ωB97M-V//r2SCAN+rVV10 gives NH3 on F-terminated monoclinic HfO2(-111), 18.3 F per nm² (molecular adsorption, coverage 0.76 nm⁻²) (remark: not checked against measurements; the surface is metastable, as it has a lower form; a bond of the surface opens) an E_slab+ads − E_slab − E_ads,free of -1.42 eV.
ωB97M-V//ωB97X-D3(BJ) gives the MoOF4···Si(OCH3)(OSiH3)3 reactant complex on the gas-phase pathway to MoO(CH3O)F3 + SiF(OSiH3)3 (singlet; second reactant: a molecular model of a methoxy group; surface modeled: silica) (remark: not checked against measurements) an enthalpy at 298 K with respect to the infinitely separated reactants of -79.2 kJ/mol.
HSE06 ΔSCF on r2SCAN geometries gives an O atom (neighbours Ga at 1.81 Å (which has 4 O), Ga at 1.86 Å (4 O), In at 2.15 Å (6 O); 3.2 Å from the defect) at an O vacancy holding one H (charge +1; as H on metal; the missing O was bonded to 1 In and 2 Ga; nearest metals Ga at 1.7 Å, In at 2.2 Å, Ga at 2.8 Å, In at 3.4 Å and Ga at 3.6 Å) in amorphous In-Ga-O with In:Ga = 1:1 (remark: not checked against measurements; a learned potential made the glass; includes a lasting rearrangement of the glass; without the cell's charged background, about 0.2 eV higher per unit of positive charge) a ΔBE(O 1s) relative to the O mean in the defect-free film of 0.58 eV.
r²SCAN predicts that a H interstitial defect (H_i) in periclase (MgO) (charge +1, atom: O with 1 H at 0.98 Å and 6 Mg at 2.17 to 2.29 Å, 1.0 Å from the defect) has a ground-state partial charge on oxygen from Bader analysis of -1.50 e and an O Bader charge variation ΔQ with respect to the perfect lattice of 0.17 e.
DD-r2SCAN predicts that interstitial O in zinc-blende GaAs (space group F-43m) (in its lowest form at each charge) has a V_rel (q = -2, EF = VBM) of 7.7 Å³, a ΔV_rel (q = -2, EF = EC) of -28.6 Å³, a change in formation energy per unit tensile biaxial strain in the (001) plane for charge state -2 with the Fermi level at the valence band maximum of -41 meV/% and a slope of defect formation energy vs. tensile strain, uniaxial stress along [110], charge -2, Fermi level at the valence band edge of -20 meV/%.
LAK on r2SCAN geometries predicts that a Zn atom (bonded to 4 O; to 5 O without the defect; 3.87 Å from the defect) at an O vacancy (charge 0; the missing O was bonded to 1 In, 1 Ga and 1 Zn; nearest metals Zn at 1.5 Å, Ga at 1.7 Å, In at 2.1 Å, Ga at 2.9 Å and Zn at 3.5 Å) in amorphous In-Ga-Zn oxide (In:Ga:Zn = 2:1:1) (remark: such values missed their lab check; a learned potential made the glass) has a ⁶⁷Zn quadrupole coupling C_Q (eQV_zz/h) of -23.3 MHz.
optB88-vdW on rev-vdW-DF2 geometries predicts that an ordered monolayer of the phosphonic acid C11H23O3P (R-PO(OH)2 → RPO3H* + ½ H2, R = undec-10-enyl) on bare Mo(110) substrate (areal density 4.77 nm⁻², 1-molecule supercell) (remark: this kind of calculation missed its lab check; such changes were mostly too negative; noisy by about 0.05 eV) has a work function shift ΔΦ on coating of -2.35 eV.
r²SCAN predicts that an In atom (bonded to 5 O; 3.99 Å from the defect) at an O vacancy (charge +2; the missing O was bonded to 2 Ga and 1 Zn; nearest metals Zn at 2.3 Å, Ga at 2.5 Å, Ga at 2.7 Å, In at 3.3 Å and Ga at 3.8 Å) in low-density non-crystalline InGaZnO4 (mass density 5.24 g/cm³) (remark: such values missed their lab check, which had only other elements; a learned potential made the glass; includes a lasting rearrangement of the glass; the sign means little, as η is near 1) has a QCC C_Q for In-115 of -265 MHz and an asymmetry parameter of the nuclear quadrupole interaction of 0.99.
transition-state theory on ωB97M-V//PBE0-D3(BJ) with Lindemann falloff predicts that the gas-phase reaction Co(iPr-amd)2 → Co(iPr-amd)(CH3) + CH3CH(CH3)NCNCH(CH3)CH3 (iPr-amd: N,N'-diisopropylacetamidinate) (remark: this method missed its lab check on main-group rates; the saddle lies below the separated products; a bond opens before this saddle, over an unknown barrier) has a common logarithm of an upper bound to k in s⁻¹ at 300 °C, N2 bath gas at 100 Pa of -8.3.
TASK gives a Si vacancy near the interface of SiO2 on Si(001) (model 3) (8.8 Å into the Si from interface 2, at a site bonded to 4 Si) (remark: one site in one model; a nearby site is lower; a lower state of another sort isn't counted; the defect moves or rebonds away from this site; the carrier is trapped on other atoms nearby; the same calculation in HSE06 missed its lab check) a Fermi energy relative to the Si VBM at which charge states -1 and -2 are equally stable of 0.91 eV.
HSE gives substitutional As on the Ga site (AsGa) in monoclinic Ga2O3 (ground-state structure at each charge state q) (remark: not checked against measurements) a ΔEf (q = +2, EF = E_VBM) at a hydrostatic volume change ΔV/V0 = -1.5% of 23 meV, a ΔEf (q = +2, EF = E_VBM) at a hydrostatic volume change ΔV/V0 = +1.5% of -28 meV, a ΔE_form (-2% biaxial strain, (001) plane, q = +2, EF at VBM) of 36 meV, a ΔE_form (+2% biaxial strain, (001) plane, q = +2, EF at VBM) of 124 meV, a ΔEf (q = +2, EF = E_VBM) at -1% strain under uniaxial stress along [100] of 13 meV and a ΔEf (q = +2, EF = E_VBM) at +1% strain under uniaxial stress along [100] of -16 meV.
LAK on r2SCAN geometries gives an O atom (bonded to 2 In and 2 Zn; to 2 In and 1 Zn without the defect; 3.82 Å from the defect) at interstitial H (charge -1; as a hydroxyl; nearest metals Ga at 2.4 Å, Ga at 2.5 Å, Zn at 2.6 Å, Zn at 2.7 Å and In at 2.8 Å) in amorphous indium gallium zinc oxide with an atomic ratio of In:Ga:Zn = 1:3:2 (remark: such values missed their lab check; a learned potential made the glass; metals trap two of the electrons, and in HSE06 such forms are almost never as stable as charge +1) an oxygen-17 quadrupolar coupling C_Q of 3.55 MHz.
B2GP-PLYP-D3(BJ)//ωB97X-D3(BJ) gives gaseous ZnMe(SiMe3) (name: methyl(trimethylsilyl)zinc) (remark: not checked against measurements; the ion is at best metastable) an adiabatic electron affinity EA_ad of -0.32 eV and a negative-ion vertical detachment energy of 0.20 eV.
ωB97M-V//r2SCAN+rVV10 gives the reaction [C2H4S2]H* + HfCl4 → [C2H4S2]HfCl3* + HCl at a full inhibitor layer of 1,2-ethanedithiol (bound by ethanedithiol + NH2* → C2H5S2* + NH3; 3.4 per nm²), less one molecule per cell, on NH2/NH-terminated amorphous Si3N4 (4.3 NH2/nm², 4.3 NH/nm²) (supercell area of 1.16 nm²) (remark: not checked against measurements; its edge-sharing tetrahedra may be unusually reactive; one patch of a glass that a learned potential made; the reference layer relaxed to a lower form; the slab has a lower form) a ΔE_rxn (separated reactants → adsorbed products) of -0.17 eV and a ΔE_rxn (separated reactants → separated products) of 0.40 eV.
LAK + Boltzmann transport with a constant mean free path predicts that LaIrP (space group I4_1md) (DFT-r2SCAN optimised crystal structure) (remark: not checked against measurements) has a transverse orbital magnetoresistance Δρ/ρ at Bλ = 100 T nm (averaged over three axes) of 2.0 %, a transverse orbital magnetoresistance Δρ/ρ at Bλ = 1000 T nm (averaged over three axes) of 47 %, an orbital Δρ∥/ρ0 averaged over three axes at Bℓ = 100 T·nm of 0.51 % and an orbital Δρ∥/ρ0 averaged over three axes at Bℓ = 1000 T·nm of 10 %.
harmonic transition-state theory on rev-vdW-DF2 predicts that the reaction Ir(cod)(Cp)* + O* → Ir(Cp)* + cyclo[CH(O)CH2CH2CHCHCH2CH2CH]* on Ir(211) (cod: 1,5-cyclooctadiene) (remark: this method missed its lab check on barriers; a much lower path may exist; only an estimate, as no saddle converged) has a log10 of the forward rate coefficient in s⁻¹ per surface site at 200 °C, for unit coverages of the reactants of -43.6, a log10 of the forward rate coefficient in s⁻¹ per surface site at 300 °C, for unit coverages of the reactants of -33.8, a log10 of the forward rate coefficient in s⁻¹ per surface site at 400 °C, for unit coverages of the reactants of -26.9 and a log10 of the reverse rate constant in s⁻¹ at 300 °C, per site at unit coverages of -55.9.